Simulation summary

According to r2SCAN, tetragonal In3IrSc4 in P4/mmm, tetragonal has a density of 7.10 g/cm³, an energy above competing phases of 5 meV/atom and a states at Fermi level of 0.49 per eV per atom.
According to HSE06, Magnéli phase V5O9 in P-1 has a computed band gap of 0.77 eV. In the lab, V5O9 (P-1) shows a band gap of 0.2 eV.
At the r2SCAN level, the (110) face of orthorhombic MnZrSi2 in Immm, orthorhombic shows a surface energy of 1.87 J/m².
According to Boltzmann equation in r2SCAN+rVV10, with Cu's mass set to 107.9, tetragonal SnGaCuS4 in I-4, tetragonal (temperature: 300, mass of: Cu, mass: 107.9) has a share of the lattice thermal conductivity that is tunnelling between modes at 300 K by the Boltzmann equation in r2SCAN, with one element's mass changed of 0.84 %, a share of the heat-carrying phonons' scattering that is by four-phonon collisions at 300 K by the Boltzmann equation in r2SCAN, with one element's mass changed of 17.7 %, a free path beyond which half of the heat is carried at 300 K by the Boltzmann equation in r2SCAN, with one element's mass changed of 122.4 nm, a lattice thermal conductivity along a at 300 K by the Boltzmann equation in r2SCAN, with one element's mass changed of 6.86 W/(m K), a lattice thermal conductivity along b at 300 K by the Boltzmann equation in r2SCAN, with one element's mass changed of 6.86 W/(m K) and a lattice thermal conductivity along c at 300 K by the Boltzmann equation in r2SCAN, with one element's mass changed of 8.01 W/(m K).
At the r2SCAN level, the (011) face of orthorhombic GaZrHf2C in Cmcm, orthorhombic shows a surface energy of 2.02 J/m².
At the r2SCAN level, Pd3Zn5 in P4/mmm shows a density of 9.61 g/cm³, an energy above competing phases of 43 meV/atom, a cohesive energy of 2.90 eV/atom and a states at Fermi level of 0.29 per eV per atom.
According to r2SCAN, CaRh6Si3As in P-6m2 has a density of 8.39 g/cm³, an energy above competing phases of 56 meV/atom, a cohesive energy of 5.54 eV/atom and a states at Fermi level of 0.33 per eV per atom.
At the PBEsol level, the (100) surface of Y3RuGe2 in Pnma shows a surface energy of 1.20 J/m².
At the Meep, on r2SCAN with the gap of HSE06 level, perovskite ScNdO3 shows a wire-grid extinction ratio at 193 nm of 4.2 dB and a wire-grid transmittance at 193 nm of 60 %.
At the phonons at Γ and the response to a field (r2SCAN) level, BaNb8O14 in Pbam shows a static permittivity, as AMSET was given it of 35.4 and a polar phonon's effective energy of 55 meV.
According to r2SCAN+rVV10, monoclinic V2Mg3O8 in C2/m, monoclinic has an energy of formation of -2.75 eV per atom.
According to r2SCAN, Sc4ZrO in R-3m has a largest atomic moment of 0.24 μB, a magnetisation of 0.00 T, a size of the spin polarisation at Fermi level of 0.00 % and a lead of parallel spins over the best other order of -10 meV per magnetic atom.
According to r2SCAN+U, the (110) face of inverse trirutile Cr2TeO6 has a surface energy of 1.35 J/m².
At the r2SCAN+rVV10 level, monoclinic ordered CdSe0.2S0.8 in P2_1, monoclinic shows an energy of formation of -0.77 eV per atom.
At the r2SCAN+rVV10 level, the (102) surface of Cu2BeSnS4 in I-4 (remark: may be polar) shows a surface energy of 0.76 J/m².
According to r2SCAN, A15 Nb3Si in Pm-3n, cubic has a bulk modulus of 185 GPa.